First-principles data

compound & space group & case & functional & calculated bandgap energy [eV] & experiment \\
\hline
cesium germanium iodide & R3m, #160 & -0.5% (11-20) biaxial strain & optB86b-vdW & 0.74 & unstrained CsGeI3 (R3m): band gap = 1.6 eV \\